Computed values

crystal & symmetry & case & theory & remark & density of states within about 0.2 eV of the Fermi level [states/eV per atom] \\
\hline
MoW$_2$Nb$_2$Ta & - & (100) surface slab, ~10 Å thick, indexed on the ordered crystal's axes & BLYP & - & 1.250 \\
ζ′-SnAu$_5$(10$\bar{1}$0) slab & - & 8.8 Å thick film & r2SCAN & - & 0.269 \\
PbYb(101) slab & P4/mmm & 5.5 Å thick film & HSE06 & doubtful & 0.492 \\
PtTaSe$_5$ & Cmcm & freestanding sheet, 1-layer slab & N12-SX & doubtful & 0.131 \\